Simulation summary

YScN2 (P4/mmm) | SCAN (remark: doubtful) | CBM effective mass: 0.23 m0
monoclinic GeSi2O6 (C2, monoclinic), -1.2% uniaxial deformation along [001] | PBEsol | CBM effective mass: 0.52 m0
orthorhombic Li5PS4Cl2 (Amm2, orthorhombic), under biaxial strain of +1% in the (001) plane | GLLB-SC | CBM effective mass: 1.24 m0
tetragonal ordered Ge0.5Si0.5O2 (P-421m, tetragonal), +2% (001) biaxial strain, out-of-plane dimension fixed | PBEsol | CBM effective mass: 0.32 m0
monoclinic SnSi2O6 (C2, monoclinic), under biaxial strain of -0.8% in the (001) plane | PBEsol | CBM effective mass: 0.56 m0
tetragonal ordered Ga0.875Al0.125P (P-4m2, tetragonal), +2.4% (001) biaxial strain, out-of-plane dimension fixed | r2SCAN+D3(BJ) | CBM effective mass: 0.33 m0
tetragonal CsInClBr (P4mm, tetragonal) | r2SCAN | CBM effective mass: 0.35 m0
HfSnO4 (P4/mmm), on the lattice of HfTiO4 | PBEsol | CBM effective mass: 0.45 m0
InScO3 (P3m1) | PBE | CBM effective mass: 0.33 m0
27R-carborundum, +2.4% (0001) biaxial strain, out-of-plane dimension fixed | GFN1-xTB (tight binding) | CBM effective mass: 0.59 m0; vs experimental value: unstrained SiC (α, P63mc): electron mass 0.6 m_e (averaged effective mass)
Mg2ZnO3 (P-3m1), +1.2% biaxial strain in the (0001) plane | PBE | CBM effective mass: 0.32 m0
chalcopyrite zinc germanium diphosphide, ε = +1.5% along [001], all other strain components zero | optB88-vdW | CBM effective mass: 0.07 m0
tetragonal Ba2SrTi3O9 (P4mm, tetragonal), under biaxial strain of -0.8% in the (001) plane | PBE | CBM effective mass: 0.64 m0
cubic trihafnium tetranitride (I-43d, cubic) | PBEsol | CBM effective mass: 0.55 m0
trigonal SnTeSeO8 (P3m1, trigonal), at the lattice parameters of SnMoTeO8 | PBE+D3(BJ) | CBM effective mass: 0.34 m0
Ga6Al2TeSe7 (P3m1), -0.5% biaxial strain in the (10-10) plane | PBE+D3(BJ) (remark: doubtful) | CBM effective mass: 0.37 m0
Al4Te2SeS (Pm) | LDA | CBM effective mass: 0.58 m0
Ag3AsSe3 (R3c), +2.25% biaxial strain in the (0001) plane | mBJ | CBM effective mass: 0.25 m0
orthorhombic PbSnSSe (Amm2, orthorhombic), -3% uniaxial deformation along [100] | GLLB-SC | CBM effective mass: 0.22 m0
monoclinic AgPO2H2 (C2/m, monoclinic) | LDA | CBM effective mass: 0.73 m0
YAlGa2N4 (I-4) | PBEsol | CBM effective mass: 0.25 m0
hexagonal cadmium monosulfide, under biaxial strain of +2.4% in the (11-20) plane | PBEsol | CBM effective mass: 0.11 m0; vs experimental value: unstrained CdS (P63mc): electron mass 0.2 m_e (300 K)
monoclinic hafnium(IV) chloride (P2/c, monoclinic), -3% uniaxial deformation along [001] | optB88-vdW (remark: doubtful) | CBM effective mass: 2.63 m0
tetragonal AlHf2VO8 (I-4, tetragonal) | r2SCAN | CBM effective mass: 3.04 m0
defect chalcopyrite zinc selenogallate (I-4, tetragonal), applied [110]–[001] shear of +0.75% | optB88-vdW | CBM effective mass: 0.12 m0
AlIn2Ga3N6 (Cm), +0.5% uniaxial strain along [100] | PBE | CBM effective mass: 0.12 m0
Ba2ZrTiO6 (Pmm2), +0.75% uniaxial strain along [001] | r2SCAN (remark: doubtful) | CBM effective mass: 1.11 m0
Sb2SeTe2, 2D sheet | WC | CBM effective mass: 0.10 m0
monoclinic Cd3Ga2SnO8 (Cm, monoclinic), +2% (100) biaxial strain, out-of-plane dimension fixed | PBE+D3(BJ) (remark: doubtful: the gap is so narrow that the bands may be inverted) | CBM effective mass: 0.11 m0
MgZnSn4O10 (Amm2) | PBEsol | CBM effective mass: 0.23 m0
orthorhombic ScLuTa2O8 (Imm2, orthorhombic) | LDA | CBM effective mass: 0.96 m0
Al4Se3S (P3m1), on the lattice of Ga4Se3S | rev-vdW-DF2 | CBM effective mass: 0.45 m0